Formula	Symmetry	Functional	Result
Zr3C	P63/mmc	GGA-PBEsol	phonon-limited resistivity along the most conductive direction at 300 K 32.39 uOhm cm; electrical resistivity anisotropy ratio (max/min) 1.49; resistivity due to phonon scattering at 77 K, calculated with Ziman's formula 6.47 uOhm cm; relative temperature coefficient of the electron-phonon resistivity, d(ln ρ)/dT, at 300 K 0.37 % per K; Drude relaxation time at 300 K 14.6 fs; DFT-PBEsol intraband plasma frequency 3.03 eV
ZrTiN2	P4/mmm	GGA-PBEsol	phonon-limited resistivity along the most conductive direction at 300 K 17.60 uOhm cm; electrical resistivity anisotropy ratio (max/min) 1.17; resistivity due to phonon scattering at 77 K, calculated with Ziman's formula 2.10 uOhm cm; relative temperature coefficient of the electron-phonon resistivity, d(ln ρ)/dT, at 300 K 0.41 % per K; Drude relaxation time at 300 K 4.1 fs; DFT-PBEsol intraband plasma frequency 7.82 eV
MoNiP2	P63/mmc	GGA-PBEsol	phonon-limited resistivity along the most conductive direction at 300 K 20.37 uOhm cm; electrical resistivity anisotropy ratio (max/min) 1.02; resistivity of a square wire of width 8 nm at 300 K 39.6 uOhm cm
LiPt2Cu	Pmm2	GGA-PBEsol	phonon-limited resistivity along the most conductive direction at 300 K 4.05 uOhm cm; electrical resistivity anisotropy ratio (max/min) 3.07; resistivity due to phonon scattering at 77 K, calculated with Ziman's formula 0.93 uOhm cm; relative temperature coefficient of the electron-phonon resistivity, d(ln ρ)/dT, at 300 K 0.36 % per K; Drude relaxation time at 300 K 21.4 fs; DFT-PBEsol intraband plasma frequency 6.39 eV